Computed values

At the HISS level, the Si vacancy adjacent to O at an interstitial site ($\mathrm{V_{Si}}$–$\mathrm{O_{i}}$) in zinc-blende Si$_{0.5}$Ge$_{0.5}$ (ordered alloy, total magnetic moment 0 μB for q = 0 and 1 μB for q = -1) (remark: the same atoms are lower as another defect) shows a configuration coordinate displacement ΔQ for the 0/-1 transition of 2.47 amu^½ Å and a largest atomic displacement between the 0 and -1 charge states of 0.13 Å. According to hybrid DFT (HSE06), N on O's site near the interface of amorphous HfO2 on amorphous InGa3Zn2O8 (6.4 Å into the amorphous InGa3Zn2O8 from interface 1, at a site bonded to 2 Ga + 1 In) (remark: one site in one model; this method missed its lab check; includes rebonding) has a configuration coordinate displacement ΔQ for the +1/0 transition of 9.7 amu^½ Å. At the hybrid DFT (HSE06) level, a Ba-for-Hf substitution adjacent to a Ta-for-Hf substitution (BaHf–TaHf) in monoclinic HfO$_2$ (total magnetic moment 1 μB for q = +2 and 0 μB for q = +1) shows a configuration coordinate displacement ΔQ for the +2/+1 transition of 3.54 amu^½ Å and a largest atomic displacement between the +2 and +1 charge states of 0.21 Å. At the DD-r2SCAN level, an Al-for-C substitution (AlC) in 4H-SiC (at the k site of C, total magnetic moment 2 μ_B for q = +3 and 1 μ_B for q = +2) (remark: the spin is unsure; the same atoms are lower as another defect) shows a configuration coordinate displacement ΔQ for the +3/+2 transition of 1.18 amu^½ Å and a largest atomic displacement between the +3 and +2 charge states of 0.15 Å. At the DFT (r2SCAN) level, an Au-for-Mg substitution (AuMg) in MgO [#225] (total magnetic moment 1 μB for q = +2 and 2 μB for q = +1) (remark: the spin is unsure) shows a configuration coordinate displacement ΔQ for the +2/+1 transition of 1.46 amu^½ Å and a largest atomic displacement between the +2 and +1 charge states of 0.14 Å. According to hybrid DFT (HSE06), Ge on Si's site near the interface of HfO2/SiO2 on Si(001) (0.7 Å into the amorphous SiO2 from interface 2, the first interface of SiO2 with HfO2, at a site bonded to 4 O) (remark: one site in one model; a metastable level; includes a wider rearrangement of the stack; not converged with the cell's size; this method missed its lab check; includes rebonding) has a configuration coordinate displacement ΔQ for the 0/-1 transition of 9.3 amu^½ Å. According to DD-r2SCAN, a C-for-O substitution (CO) in alpha-Al$_2$O$_3$ (total magnetization (μB): 1 for q = -1, 0 for q = -2, metastable minimum for q = -2) has a configuration coordinate displacement ΔQ for the -1/-2 transition of 1.31 amu^½ Å and a largest atomic displacement between the -1 and -2 charge states of 0.11 Å. According to hybrid DFT (HSE06), a Zn substitutional adjacent to O at an interstitial site ($\mathrm{Zn_{Si}}$–$\mathrm{O_{i}}$) in Si-I (total magnetization (μB): 0 for q = 0, 1 for q = -1, metastable minimum for q = 0) has a configuration coordinate displacement ΔQ for the 0/-1 transition of 4.14 amu^½ Å and a largest atomic displacement between the 0 and -1 charge states of 0.32 Å. At the hybrid DFT (HSE06) level, a Sb-for-Y substitution (SbY) in bixbyite Y$_2$O$_3$ (at the Y site with 6 O neighbors (average distance 2.28 Å), spin moment 0 μB in the 0 charge state and 1 μB in the -1 charge state, with the 0 charge state in a metastable structure) (remark: one charge is never the lowest (negative U)) shows a configuration coordinate displacement ΔQ for the 0/-1 transition of 5.90 amu^½ Å and a largest atomic displacement between the 0 and -1 charge states of 0.62 Å. According to hybrid DFT (HSE06), interstitial H near the interface of nitrided SiO2 on the polar faces of 4H-SiC (0.3 Å into the amorphous SiO2 from interface 2, the C face, (000-1), of 4H-SiC against nitrided SiO2, bonded to 1 N at charge +1, bonded to 1 C at charge -1) (remark: one site in one model; a metastable level; includes a wider rearrangement of the stack; its rebonding leaves an atom further out short of a bond; this method missed its lab check; includes rebonding) has a configuration coordinate displacement ΔQ for the +1/0 transition of 11.9 amu^½ Å. According to hybrid DFT (HSE06), a P antisite on the In site (PIn) in ZB InP (total magnetization (μB): 1 for q = +1, 0 for q = 0, metastable minimum for q = 0) has a configuration coordinate displacement ΔQ for the +1/0 transition of 3.20 amu^½ Å and a largest atomic displacement between the +1 and 0 charge states of 0.16 Å. According to hybrid DFT (HSE06), Ru on Ti's site in tetragonal SrTiO3 [I4/mcm] (net spin 3 μB at charge +1 and 2 μB at charge 0) (remark: depends on the cell's size; may include a distortion of the host itself) has a configuration coordinate displacement ΔQ for the +1/0 transition of 1.46 amu^½ Å and a largest atomic displacement between the +1 and 0 charge states of 0.09 Å. At the hybrid DFT (HSE06) level, a Ti-for-La substitution (TiLa) in A-La$_2$O$_3$ (total magnetization (μB): 1 for q = 0, 0 for q = -1, metastable minimum for q = 0) (remark: the spin is unsure) shows a configuration coordinate displacement ΔQ for the 0/-1 transition of 7.51 amu^½ Å and a largest atomic displacement between the 0 and -1 charge states of 0.68 Å. According to HISS, the O vacancy (VO) in cubic CeO$_2$ (total magnetic moment 1 μB for q = +1 and 2 μB for q = 0) has a configuration coordinate displacement ΔQ for the +1/0 transition of 1.43 amu^½ Å and a largest atomic displacement between the +1 and 0 charge states of 0.12 Å. At the HISS level, an O-for-N substitution adjacent to H at an interstitial site ($\mathrm{O_{N}}$–$\mathrm{H_{i}}$) in beta-Si$_3$N$_4$ (N site with Si coordination number 3 and average bond distance 1.73 Å, supercell moment 0 μB for charge +2, 1 μB for charge +1) (remark: one charge is never the lowest (negative U); the pair isn't bound at some charges) shows a configuration coordinate displacement ΔQ for the +2/+1 transition of 3.24 amu^½ Å and a largest atomic displacement between the +2 and +1 charge states of 0.53 Å. At the DFT (r2SCAN) level, a Ni-for-Ge substitution (NiGe) in rutile GeO$_2$ [#136] (total magnetic moment 0 μB for q = 0 and 1 μB for q = -1) shows a configuration coordinate displacement ΔQ for the 0/-1 transition of 1.10 amu^½ Å and a largest atomic displacement between the 0 and -1 charge states of 0.11 Å. According to HISS, a Fe-for-Hf substitution (FeHf) in ordered Hf$_{0.5}$Zr$_{0.5}$O$_2$ [#7] (total magnetization (μB): 4 for q = +2, 5 for q = +1, metastable minimum for q = +2) (remark: the same atoms are lower as another defect; may be a broken-symmetry spin state; the spin is unsure) has a configuration coordinate displacement ΔQ for the +2/+1 transition of 3.41 amu^½ Å and a largest atomic displacement between the +2 and +1 charge states of 0.17 Å. According to DFT (r2SCAN), a Mg-for-Ga substitution adjacent to the Ga vacancy (MgGa–VGa) in hexagonal GaN (total magnetization (μB): 0 for q = 0, 1 for q = -1, metastable minimum for q = -1) (remark: the spin is unsure) has a configuration coordinate displacement ΔQ for the 0/-1 transition of 2.25 amu^½ Å and a largest atomic displacement between the 0 and -1 charge states of 0.19 Å. At the hybrid DFT (HSE06) level, a Mn-for-B substitution (MnB) in zinc-blende BAs (total magnetic moment 4 μB for q = 0 and 5 μB for q = -1) shows a configuration coordinate displacement ΔQ for the 0/-1 transition of 1.29 amu^½ Å and a largest atomic displacement between the 0 and -1 charge states of 0.06 Å. At the HISS level, Li on Zn's site next to N on O's site in InGaZnO4 [P2/m] (with its cations ordered, on the O site with 2 Ga + 2 Zn neighbours at a mean 1.99 Å, net spin 1 μB at charge +3 and 2 μB at charge +2, in a metastable form at charge +2) (remark: one charge is never the lowest (negative U)) shows a configuration coordinate displacement ΔQ for the +3/+2 transition of 4.08 amu^½ Å and a largest atomic displacement between the +3 and +2 charge states of 0.31 Å. At the HISS level, a N-for-O substitution adjacent to the Ga vacancy (NO–VGa) in beta-Ga$_2$O$_3$ [#12] (Ga site with 4 O neighbours at a mean 1.84 Å and O site with 3 Ga neighbours at a mean 1.87 Å, magnetic moment 0 μ_B at q = -2 and 1 μ_B at q = -3) (remark: one charge is never the lowest (negative U); the pair isn't bound at some charges) shows a configuration coordinate displacement ΔQ for the -2/-3 transition of 5.35 amu^½ Å and a largest atomic displacement between the -2 and -3 charge states of 0.66 Å. At the DD-r2SCAN level, interstitial B ($\mathrm{B_{i}}$) in zinc-blende BN (total magnetization (μB): 0 for q = +1, 1 for q = 0, metastable minimum for q = +1) shows a configuration coordinate displacement ΔQ for the +1/0 transition of 3.49 amu^½ Å and a largest atomic displacement between the +1 and 0 charge states of 0.60 Å. At the HISS level, Mn on In's site in bixbyite In2O3 [Ia-3] (on the In site with 6 O neighbours at a mean 2.18 Å, net spin 3 μB at charge +1 and 4 μB at charge 0, in a metastable form at charge 0) shows a configuration coordinate displacement ΔQ for the +1/0 transition of 2.68 amu^½ Å and a largest atomic displacement between the +1 and 0 charge states of 0.32 Å. According to hybrid DFT (HSE06), a Ga-for-Al substitution adjacent to the Al vacancy (GaAl–VAl) in 2H-AlN (total magnetic moment 2 μB for q = +1 and 3 μB for q = 0) (remark: may be a broken-symmetry spin state) has a configuration coordinate displacement ΔQ for the +1/0 transition of 0.93 amu^½ Å and a largest atomic displacement between the +1 and 0 charge states of 0.07 Å. According to DFT (r2SCAN), O on C's site in C [Fd-3m] (net spin 0 μB at charge 0 and 1 μB at charge -1) (remark: the spin is unsure; may be a broken-symmetry spin state) has a configuration coordinate displacement ΔQ for the 0/-1 transition of 0.41 amu^½ Å and a largest atomic displacement between the 0 and -1 charge states of 0.08 Å. According to hybrid DFT (HSE06), V_P near the interface of pseudomorphic In$_{0.5}$Ga$_{0.5}$As on InP(001) (d = 2.3 Å from interface 1 into InP, NN: 4 In) (remark: one site in one model; one charge is only metastable; this method missed its lab check; includes rebonding) has a configuration coordinate displacement ΔQ for the +1/-1 transition of 18.2 amu^½ Å. According to HISS, a S-for-As substitution adjacent to the As vacancy (SAs–VAs) in zinc-blende GaAs (total magnetic moment 1 μB for q = +1 and 0 μB for q = 0) (remark: one charge is never the lowest (negative U)) has a configuration coordinate displacement ΔQ for the +1/0 transition of 10.43 amu^½ Å and a largest atomic displacement between the +1 and 0 charge states of 0.87 Å. According to hybrid DFT (HSE06), interstitial H near the interface of pseudomorphic Si on Si0.75Ge0.25(001) (2.7 Å into Si$_{0.75}$Ge$_{0.25}$ from interface 1, Si coordination 2 (charge +1) and 1 (charge -1)) (remark: one site in one model; this method missed its lab check; includes rebonding) has a configuration coordinate displacement ΔQ for the +1/-1 transition of 5.1 amu^½ Å. At the hybrid DFT (HSE06) level, N on O's site near the interface of amorphous SiO2 on amorphous InGaZnO4 (0.8 Å into the amorphous InGaZnO4 from interface 1, at a site bonded to 1 Ga + 1 In + 1 Si) (remark: one site in one model; a metastable level; the glass itself may hold the carrier; includes a wider rearrangement of the stack; not converged with the cell's size; this method missed its lab check; includes rebonding) shows a configuration coordinate displacement ΔQ for the +2/+1 transition of 29.2 amu^½ Å. At the DD-r2SCAN level, a Pb-for-Zn substitution (PbZn) in zinc-blende ZnS [#216] (total magnetic moment 0 μB for q = +2 and 1 μB for q = +1) shows a configuration coordinate displacement ΔQ for the +2/+1 transition of 2.07 amu^½ Å and a largest atomic displacement between the +2 and +1 charge states of 0.13 Å. At the hybrid DFT (HSE06) level, Zn on Al's site near the interface of amorphous Al2O3 on amorphous In3GaZn2O8 (0.3 Å into the amorphous In3GaZn2O8 from interface 1, at a site bonded to 5 O) (remark: one site in one model; a metastable level; involves a charge at which the stack's own anions bond to each other; not converged with the cell's size; this method missed its lab check; includes rebonding) shows a configuration coordinate displacement ΔQ for the +1/0 transition of 10.2 amu^½ Å. At the hybrid DFT (HSE06) level, an interstitial O atom near the interface of Al$_2$SiO$_5$ with GaN(0001) (0.0 Å into the amorphous Al2SiO5 from interface 2, the N face, (000-1), of GaN against Al2SiO5, bonded to 1 Al + 3 Ga at charge +2, bonded to 1 Ga + 2 Si at charge -2) (remark: one site in one model; a metastable level; includes a wider rearrangement of the stack; the defect moves or rebonds away from this site; its depth differs with its charge; this method missed its lab check; includes rebonding) shows a configuration coordinate displacement ΔQ for the +2/+1 transition of 22.6 amu^½ Å.